{"formula": "CuF4Pt", "sg": "Immm, #71", "case": "-1.5% strain applied along the [100] axis", "xc": "HSE", "computed band gap [eV]": 0.00}
{"formula": "Ag2GeSiTe4", "sg": "Fmm2", "xc": "r²SCAN", "volume [Å³ per atom]": 30.7}
{"formula": "C2H2BClF3N", "sg": "P-1, #2", "case": "pressurized to 1 GPa", "xc": "r2SCAN+D3(BJ)-ATM", "computed band gap [eV]": 5.03}
{"formula": "BeMg2SeTe4Zn2", "sg": "Cm, #8", "xc": "r²SCAN", "density [g/cm³]": 4.609, "mean distance to the nearest neighbour [Å]": 2.566, "lattice constant a [Å]": 35.30, "lattice constant b [Å]": 4.281, "lattice constant c [Å]": 7.433, "β of the conventional cell [°]": 93.68}
{"formula": "CdMgO5Zn3", "sg": "P1, #1", "case": "+2.4% strain applied along the [010] axis", "xc": "GGA-PBEsol", "volume [Å³ per atom]": 12.7}
{"formula": "As3Ge2Mg2P", "sg": "C2, #5", "xc": "MACE-MPA-0 (machine-learned potential)", "shear modulus (Hill average) [GPa]": 20.76, "Young's modulus (Hill average) [GPa]": 55.76, "Poisson's ratio (Hill average)": 0.343, "longitudinal speed of sound in a polycrystal [km/s]": 4.796, "transverse speed of sound in a polycrystal [km/s]": 2.344, "elastic Debye temperature [K]": 269.2}
{"formula": "Co3RuTaTi", "sg": "R3m, #160", "xc": "GGA-PBEsol", "volume [Å³ per atom]": 12.7}
{"formula": "B7N3Sb2As2", "sg": "P1", "xc": "r²SCAN", "onset of strong absorption (10 per μm) [eV]": 2.830, "reflectance at 589 nm [%]": 30.43, "refractive index at 589 nm": 3.460, "extinction coefficient at 589 nm": 0.021, "refractive index at 193 nm": 2.895, "extinction coefficient at 193 nm": 2.453}
{"formula": "CaFH", "sg": "P4/nmm, #129", "xc": "B1WC", "computed band gap [eV]": 3.65}
{"formula": "Al3Mn2Ru", "sg": "P4/mmm, #123", "xc": "PBEsol+SOC", "net magnetic moment [μB per atom]": 0.70}
{"formula": "Cl4FTiTl2", "sg": "P4/mmm, #123", "xc": "BEEF-vdW", "remark": "doubtful: the gap is so narrow that the bands may be crossed or inverted", "computed band gap [eV]": 0.04}
{"formula": "ClLa2NO", "sg": "P3m1, #156", "xc": "GGA-PBEsol", "density [g/cm³]": 5.617, "mean distance to the nearest neighbour [Å]": 2.498, "lattice constant a [Å]": 4.041, "lattice constant c [Å]": 7.176, "mean distance from the La site to its 4 nearest neighbours [Å]": 2.379}
{"formula": "CuF6Hf", "sg": "R-3m, #166", "case": "at the lattice parameters of MnHfF6", "xc": "r²SCAN", "density of states within about 0.2 eV of the Fermi level [states/eV per atom]": 0.932}
{"formula": "Ta4Mo3", "sg": "I4mm", "xc": "PET-OMAD-S (machine-learned potential)", "shear modulus (Hill average) [GPa]": 62.33, "Young's modulus (Hill average) [GPa]": 170.1, "energy relative to the C2/m structure [meV/atom]": 48.73, "Poisson's ratio (Hill average)": 0.365, "longitudinal speed of sound in a polycrystal [km/s]": 4.495, "transverse speed of sound in a polycrystal [km/s]": 2.074}
{"formula": "F6HfInNa", "sg": "P312, #149", "xc": "AK13", "hole mass (harmonic mean over directions) [m_e]": 2.341}
{"formula": "BaLa2Ir", "sg": "R-3m", "xc": "vdW-DF-cx", "density of states within about 0.2 eV of the Fermi level [states/eV per atom]": 0.933}
{"formula": "AgCuIn6Ni4", "sg": "P2/m, #10", "case": "+1.6% strain applied along the [100] axis", "xc": "r²SCAN", "density of states within about 0.4 eV of the Fermi level [states/eV per atom]": 0.433, "energy relative to the unstrained cell [meV/atom]": 1.888, "uniaxial stress, positive in tension [GPa]": 1.985}
{"formula": "Co3CuAl4", "sg": "Pmmm", "xc": "r²SCAN", "density of states within about 0.2 eV of the Fermi level [states/eV per atom]": 0.284, "spin polarisation near the Fermi level [%]": 11.80, "largest spin moment on one atom [μB]": 0.946}
{"formula": "Ir2Mo5Ti", "sg": "P-4m2, #115", "case": "+1.5% strain applied along the [100] axis", "xc": "r²SCAN", "lattice constant c [Å]": 4.928, "density [g/cm³]": 12.22, "mean distance to the nearest neighbour [Å]": 2.543, "shortest distance from Mo to its first shell of neighbours [Å]": 2.460, "longest distance from Mo to its first shell of neighbours [Å]": 3.085, "mean transverse strain [%]": -0.349}
{"formula": "CdGeP2 chalcopyrite", "case": "+3% (001) biaxial strain", "xc": "GGA-PBEsol", "energy relative to the unstrained cell [meV/atom]": 11.13, "mean in-plane stress, positive in tension [GPa]": 2.623}
{"formula": "La3SnO2", "sg": "I4/mmm", "xc": "LDA", "density of states within about 0.2 eV of the Fermi level [states/eV per atom]": 0.410}
{"formula": "Ag2BaSe4Sn", "sg": "P2, #3", "xc": "GGA-PBEsol", "formation energy [eV per atom]": -0.63}
{"formula": "C2RuSc", "sg": "P4/nmm, #129", "xc": "PET-OMat-S (machine-learned potential)", "elastic constant C44 [GPa]": 30.46, "Poisson's ratio (Hill average)": 0.361, "longitudinal speed of sound in a polycrystal [km/s]": 6.857, "transverse speed of sound in a polycrystal [km/s]": 3.200, "elastic Debye temperature [K]": 472.0}
{"formula": "BaBiHgNa", "sg": "F-43m, #216", "case": "+1% (111) biaxial strain", "xc": "HSE", "remark": "doubtful", "mean electron effective mass [electron masses]": 0.36}
{"formula": "K2S3", "sg": "Cmc2_1, #36", "case": "under uniaxial strain of +2.4% in the [100] direction, other dimensions fixed", "xc": "HSE", "computed band gap [eV]": 2.25}
{"formula": "C14H24Pb2", "sg": "C2/m, #12", "xc": "LDA", "remark": "doubtful: it includes the strain energy of another functional's geometry", "formation energy [eV per atom]": 0.09}
{"formula": "AgF6S16Sb", "sg": "C2/c, #15", "case": "pressurized to 1.5 GPa", "xc": "r2SCAN+D3(BJ)", "hole mass (harmonic mean over directions) [m_e]": 2.382}
{"formula": "C3H3BrN2O3", "sg": "P21/m", "case": "at 6 GPa", "xc": "CAM-B3LYP", "computed smallest direct gap [eV]": 6.781}
{"formula": "Mg3N3P", "sg": "P6_3/mmc, #194", "case": "at the lattice parameters of Mg3BN3", "xc": "r²SCAN", "shear modulus (Hill average) [GPa]": 48.96, "Young's modulus (Hill average) [GPa]": 130.2, "elastic constant C11 [GPa]": 154.1, "elastic constant C12 [GPa]": 109.2, "elastic constant C13 [GPa]": 99.79, "elastic constant C33 [GPa]": 243.2}
{"formula": "CuNaSe", "sg": "Cmme, #67", "case": "+2% (001) biaxial strain", "xc": "HSE06+BSE", "median energy of the optical transitions [eV]": 4.466}
{"formula": "AsMg2P3Pb2", "sg": "C2, #5", "xc": "SCAN0", "volume [Å³ per atom]": 26.3}
{"formula": "In4N3P", "sg": "Cc, #9", "xc": "MS0", "energy relative to the Pm order [meV/atom]": 2.869}